| crystal | space group | case | functional | remark | result |
|---|---|---|---|---|---|
| the reaction CH2C(C)CH* → CH2CC* + CH* on Ru(0001) precovered with 3.9 CN per nm² | - | 1.02 nm² cell | rev-vdW-DF2 | this method missed its lab check on clean surfaces' barriers; the layer rearranges into a higher form than its reference, and a lower one may exist | reverse activation barrier from the separately adsorbed products 1.07 eV |
| polar Pca2₁ phase of ZrO₂ with 6.25 cat.% Y and compensating vacancies on 1.56% of O sites | - | Zr₃₀Y₂O₆₃ SQS supercell, one configuration, matched to the polar phase's (001) plane at +2% biaxial strain, own lowest-energy orientation | DFT (PBEsol) | not checked against measurements | shortest edge of the pseudocubic cell 5.005 Å; middle edge of the pseudocubic cell 5.167 Å; longest edge of the pseudocubic cell 5.371 Å |
| Si-substituted Pca2₁ HfO₂, 6.25% of cation sites | - | unstressed, one Hf₃₀Si₂O₆₄ special quasi-random structure, single-domain, long axis labelled 1, positive 3 along the polarization relative to the fluorite parent phase | DFT-LDA | not checked against measurements; uncertain, as one strain is very soft | piezoelectric constant d33 -2.8 pm/V; piezoelectric constant d31 -4.2 pm/V; piezoelectric constant d32 -1.4 pm/V; piezoelectric constant d15 -7.0 pm/V; piezoelectric constant d24 12.6 pm/V |
| InGaZnO₄ (amorphous, quench rate = 3 K/ps) | - | O atom (neighbours Ga at 1.80 Å (which has 3 O), Ga at 1.83 Å (4 O), Zn at 2.01 Å (4 O); 2.52 Å from the defect) at an O vacancy (charge +1; the missing O was bonded to 3 Ga; nearest metals Ga at 1.9 Å, Ga at 1.9 Å, Ga at 2.2 Å, Ga at 2.9 Å and Zn at 3.4 Å) | LAK on r2SCAN geometries | not checked against measurements; a learned potential made the glass; this form is never the stable one in HSE06 | isotropic ¹⁷O hyperfine coupling -47.4 MHz; principal ¹⁷O hyperfine value (smallest in size) -34.3 MHz; principal ¹⁷O hyperfine value (middle in size) -34.9 MHz; principal ¹⁷O hyperfine value (largest in size) -73.0 MHz |
| a-In-Zn-O (cation ratio In:Zn = 1:2) | - | In atom (bonded to 5 O; 3.98 Å from the defect) at an O vacancy holding one H (charge -1; as H on metal; the missing O was bonded to 1 In and 3 Zn; nearest metals In at 1.9 Å, Zn at 1.9 Å, Zn at 2.3 Å, Zn at 2.4 Å and Zn at 3.6 Å) | LAK on r2SCAN geometries | such values missed their lab check, which had only other elements; a learned potential made the glass; it may ionize in a larger cell; metals trap two of the electrons, and in HSE06 such forms are almost never as stable as charge +1 | quadrupole coupling C_Q of ¹¹⁵In -179 MHz |
| a 3-atom Zn cluster on bare TiN(111), ending in Ti | - | lowest form found, unreacted with the surface | r2SCAN+rVV10 | this method missed its lab check; the slab's magnetism may be an artefact | binding energy per atom against isolated adatoms (positive if bound) 0.13 eV; energy per atom relative to the bulk metal -0.35 eV; binding energy per atom against free atoms (positive if bound) 2.04 eV |
| amorphous In-Ga-Zn-O (In:Ga:Zn = 5:1:3) | - | O atom (neighbours Ga at 1.86 Å (which has 4 O), Zn at 1.99 Å (4 O), In at 2.20 Å (6 O), In at 2.22 Å (5 O); 3.96 Å from the defect) at an O vacancy holding one H (charge +1; as H on metal; the missing O was bonded to 3 In and 1 Zn; nearest metals In at 2.0 Å, In at 2.2 Å, Zn at 2.2 Å, In at 2.7 Å and In at 3.5 Å) | DFT (r2SCAN) | not checked against measurements; a learned potential made the glass; without the cell's charged background, about 0.2 eV higher per unit of positive charge; with the core hole its sign may differ | initial-state O 1s binding-energy shift (relative to its element's mean in the defect-free film) 0.48 eV; initial-state O 1s binding-energy shift (relative to the same atom without the defect) 0.53 eV |
| clean Si(001)-2×1 | - | band of the twist of SiH2 bonded to Ge and Si (mixed with the rock of SiH3 bonded to Si; one mode per cell) at the reacting site after the step Si2H6(g) → Si2H5* + H* (at neighbouring atoms of two dimers in one row (bare Si and bare Ge)), 2.4 nm² cell | r2SCAN+rVV10 | the product may have lower forms | share of the named motion in the band 60 % |
| PO* → O* + P* on Ni/Si-terminated NiSi(111) | - | - | harmonic transition-state theory on r2SCAN+rVV10//rev-vdW-DF2 | the same calculation in rev-vdW-DF2 missed its lab check on barriers; no saddle, as the path falls straight to the products | log10 of the forward rate constant in s⁻¹ (200 °C) 9.7; log10 of the forward rate constant in s⁻¹ (300 °C) 10.2; log10 of the forward rate constant in s⁻¹ (400 °C) 10.6; log10 of the backward rate constant in s⁻¹ (300 °C, per site at unit coverages) 2.5 |
| amorphous Al₂O₃ sandwiched between Mo(110) electrodes with 6.2 additional O atoms/nm² | - | O atom (bonded to 1 Si at 1.64 Å and 2 Al at 1.82 to 1.95 Å; bonded to the added Si; 3.9 Å into the amorphous Al2O3 from the electrode's outer plane) at Si on Al's site (2.9 Å into the amorphous Al2O3 from the electrode's outer plane) in a stack | PBEsol ΔSCF on r2SCAN geometries | atoms' shifts narrowly missed their lab check; one small model of the interface; the stack has a lower, rebuilt form; includes a wider rearrangement of the stack; the shift's zero is unsure by a few tenths of an eV | core-level O 1s binding-energy shift (relative to the mean line 3 to 5.5 Å from the metal in the amorphous Al2O3 without the defect) 1.58 eV; initial-state part of the O 1s shift (relative to the mean line 3 to 5.5 Å from the metal in the amorphous Al2O3 without the defect) 1.36 eV; final-state (screening) part of the O 1s shift (relative to the mean line 3 to 5.5 Å from the metal in the amorphous Al2O3 without the defect) 0.22 eV |
| the reaction Al(CH3)* → Al* + CH3* on W(110) | - | - | RPBE//rev-vdW-DF2 | no saddle, as the path falls straight to the products | energy of the proposed path's top above the adsorbed reactant 1.06 eV |
| clean copper (111) surface | - | reaction AlMe2(OiPr) → AlMe(OiPr)* + Me* (AlMe2(OiPr) = isopropoxodimethylaluminium) at a full inhibitor layer of acetic acid (bound by AcOH → C2H3O2* + ½ H2; 6.7 per nm²), less one molecule per cell,, surface cell area 1.48 nm² | optB88-vdW//r2SCAN+rVV10 | not checked against measurements; an unconfirmed saddle; the inhibitors move aside, over an unknown barrier | transition-state energy (relative to the separated reactants) -0.11 eV; activation barrier (from the adsorbed state) 1.11 eV; shift of the transition-state energy by the inhibitor (inhibited less uninhibited surface, each at its best site) 0.67 eV |
| gas-phase reaction Ti(vinyl)(OMe)3 → TiH(OMe)3 + C2H2 | - | - | r2SCAN-D4//PBE0-D3(BJ) | not checked against measurements | activation enthalpy at 298 K (one step) 203.6 kJ/mol |
| gas-phase dissociative ionization e⁻ + Hf(NH2)2(NMe2) → Hf(NH2)(NMe2) + NH2⁺ + 2 e⁻ | - | - | ωB97M-V//ωB97X-D3(BJ) | not checked against measurements | thermochemical threshold energy at 0 K 15.36 eV |
| a-SiO₂ with a surface OH coverage of 4.1 per nm² | - | reaction OH* + CF3C2H4SH → C3H4F3S* + H2O, 1.45 nm² surface unit cell, gas-phase pressure of 10 Pa | transition-state theory on optB88-vdW//r2SCAN+rVV10 | r2SCAN+rVV10 missed its lab check on sticking probabilities; an unconfirmed saddle; one patch of a glass that a learned potential made; the slab has a lower form; with estimated vibrations | log10 of the net rate per site in s⁻¹, ignoring competing reactions (150 °C) -7.9; log10 of the net rate per site in s⁻¹, ignoring competing reactions (250 °C) -6.6; log10 of the net rate per site in s⁻¹, ignoring competing reactions (350 °C) -5.8; log10 of the net rate per site in s⁻¹, ignoring competing reactions (450 °C) -5.1 |
| MgAl₂O₄ spinel | Fd-3m | chlorine interstitial defect, at the chemical-potential limit giving the lowest formation energy, Δμ(Cl) = -1.2 eV (elemental reference) | r2SCAN with HSE06 band edges | a lower state may be missing; not converged with the cell's size; an unsure finite-size correction; not checked against measurements | formation energy with Fermi level at valence band top (charge +3) 3.08 eV |
| amorphous In-Ga-Zn oxide (In:Ga:Zn = 3:2:1) | - | nearest metal to an H on metal at an O vacancy holding one H (charge +1) | r2SCAN ΔSCF | not checked against measurements; a learned potential made the glass; without the cell's charged background, about 0.2 eV higher per unit of positive charge; some sites include a lasting rearrangement of the glass | core-level In 3d binding-energy shift (relative to its element's mean in the defect-free film, mean over 5 sites where that is In) 0.19 eV; core-level In 3d binding-energy shift (relative to its element's mean in the defect-free film, lowest of 5 sites where that is In) -0.02 eV; core-level In 3d binding-energy shift (relative to its element's mean in the defect-free film, highest of 5 sites where that is In) 0.81 eV |
| gaseous AlMe(hfac) | - | name: (hexafluoroacetylacetonato)(methyl)aluminium | ωB97M-V without VV10//ωB97X-D3(BJ) | not checked against measurements | mean static electronic polarizability 16.0 Å³ |
| wurtzite Al₀.₆₇Sc₀.₃₃N doped with 8.33% Y on the cation sites | - | (0001)-oriented film at +2% biaxial strain, single Al₂₈Sc₁₆Y₄N₄₈ special quasirandom structure | r2SCAN+rVV10 | - | volume per cation site 24.30 Å³; c/a ratio 1.437; mean internal parameter u 0.4142; mean in-plane stress (positive if tensile) 4.4 GPa |
| hydroxylated monoclinic HfO₂(-111) surface (2.3 terminal OH/nm², 2.3 bridging OH/nm²) | - | surface O atom (bonded to 2 Hf, and to C of the adsorbate; 0.6 Å below the adsorbate-free surface's top heavy atom) beside intact adsorbed CoCp(CO)2, adsorbed at an areal density of 0.76/nm² | r2SCAN on r2SCAN+rVV10 geometries | a bond of the surface opens | Bader charge of O (ground state) -1.28 e |
| C2 adsorbed on the Al/Ni-terminated NiAl(110) surface | - | - | rev-vdW-DF2 | - | net Bader charge on the adsorbate -1.72 e; work function change on adsorption (one adsorbate per 0.94 nm²) 0.15 eV; highest harmonic wavenumber of the adsorbate 1664 cm-1 |
| F dopant at the O site of amorphous Ga-Zn-O with cation ratio Ga:Zn = 5:1 | - | in place of an O atom that had three Ga nearest neighbors at 1.83, 1.84 and 1.92 Å | DD-PBE0 | a learned potential made the glass; not checked against measurements; one site in one model | reaction energy of filling the O vacancy (negative if favourable) (from ½F2, charge 0 when empty and +1 when filled, Fermi level at the conduction band minimum) -1.97 eV; reaction energy of filling the O vacancy (negative if favourable) (from ½F2, charge +2 when empty and +1 when filled, Fermi level at the conduction band minimum) -5.62 eV |
| polar Pca2₁ ZrO₂ with cation-site fractions of 3.12% Lu and 3.12% Nb | - | σ = 0, Zr₃₀LuNbO₆₄ SQS (one configuration), homogeneous P reversal through P4_2/nmc | DFT (r2SCAN) | not checked against measurements | switching barrier 37.4 meV per formula unit; energy of the reversed state relative to the start, with the dopants left in place -1.3 meV per formula unit; spontaneous polarization (half the charge switched along c) 51.5 μC/cm² |
| reaction Rh(EtCp)* + O* → Rh(cyclo[C(CHCH3)CHCHCHCH])* + OH* on Rh(211) | - | - | RPBE//rev-vdW-DF2 | this method puts whole depositions too far uphill | reaction energy (each species adsorbed separately) -0.27 eV |
| SiCl₂(CH₃)₂ adsorbed on the Ni(111) surface | - | - | rev-vdW-DF2 | - | shortest bond from adsorbate Cl to surface Ni 2.48 Å; C-Si bond length within the adsorbate 1.85 Å; longest Si-Cl bond length within the adsorbate 2.13 Å |
| gas-phase dissociative ionization e⁻ + HfCl2(NMe2) → HfCl2 + NMe2⁺ + 2 e⁻ | - | - | CCSD(T)//ωB97X-D3(BJ) | not checked against measurements; spin-contaminated; a ground state's spin is unsure; the ion is taken intact, though it has a lower isomer | thermochemical threshold energy at 0 K 13.05 eV |
| Al(C₂H₅)₃ adsorbed on (111)-oriented, Al/Sc-terminated Al₃Sc after prior adsorption of 6.9 Cl atoms per nm² | - | supercell area of 1.16 nm² | rev-vdW-DF2 | - | longest Al-C bond length within the adsorbate 2.00 Å; C-C bond length within the adsorbate 1.53 Å |
| SiO₂/Si(001) (model 3) | - | O atom (bonded to 2 Si at 1.61 to 1.66 Å with an angle of 133°; 5.2 Å from the defect's centre; 1.6 Å into the amorphous SiO2 from the interface) at a regular Si-Si bond with added F (charge -1; 0.4 Å into the Si from the interface) in a stack | PBEsol ΔSCF on HSE06 geometries | atoms' shifts narrowly missed their lab check; one small model of the interface; the passivant doesn't stay bonded at the defect; the named bond stays whole, and another breaks | core-level O 1s binding-energy shift (relative to the mean line inside the amorphous SiO2 without the defect) -1.33 eV; initial-state part of the O 1s shift (relative to the mean line inside the amorphous SiO2 without the defect) -0.56 eV; final-state (screening) part of the O 1s shift (relative to the mean line inside the amorphous SiO2 without the defect) -0.77 eV |
| beta-Ga₂O₃ | - | molybdenum-on-gallium substitution, most stable geometry for each charge state | hybrid DFT (HSE06) | its two charges lie on unlike sites or axes; not checked against measurements | transition level above valence band (+3/+2) 1.36 eV; pressure coefficient of the transition level's height above the valence band (+3/+2) -26 meV/GPa; pressure coefficient of the transition level's depth below the conduction band (+3/+2) 72 meV/GPa |
| an isolated pair of neutral Ne and Au atoms | - | lowest electronic state found, head-on collision, by centre-of-mass energy | scalar-relativistic Hartree-Fock | not checked against measurements | distance of closest approach (at 1 eV) 2.168 Å; distance of closest approach (at 3 eV) 1.831 Å; distance of closest approach (at 10 eV) 1.512 Å; distance of closest approach (at 30 eV) 1.259 Å; distance of closest approach (at 100 eV) 0.988 Å; distance of closest approach (at 300 eV) 0.751 Å |
| electron-impact fragmentation of Nb(O)H₃ gas into the cation NbH₃⁺ and the atomic anion O⁻ | - | - | B2GP-PLYP-D3(BJ)//ωB97X-D3(BJ) | not checked against measurements | thermochemical threshold energy at 0 K 14.82 eV |
| MgO | - | chlorine interstitial defect, chemical potentials referenced to the elemental phases | hybrid DFT (HSE06) | a lower state may be missing; the guest may have taken a host atom's site; not checked against measurements | formation energy with Fermi level in mid gap 6.85 eV; most stable charge with Fermi level in mid gap 1 e; formation energy with Fermi level at valence band top (charge +1) 3.58 eV |